crystal; symmetry; system; functional; remark; energy relative to the P-3m1 order with 29% unlike pairs [meV/atom]
Ge2As2Te5; P3m1; P3m1 order with 29% unlike pairs; DFT (LDA); doubtful: it includes the strain energy of another functional's geometry; 1.619
Ge2Au2Te5; P3m1; P3m1-ordered, unlike-pair fraction 43%; PET-MAD-S 1.6 (machine-learned potential); -; 14.42
Hg2Sb2Te5; P3m1; P3m1-ordered, unlike-pair fraction 29%; DFT (r2SCAN); doubtful: it includes the strain energy of another functional's geometry; 39.18
Sc2Pb2Se5; P-3m1; P-3m1-ordered, unlike-pair fraction 43%; DFT-PBE; doubtful: it includes the strain energy of another functional's geometry; 31.29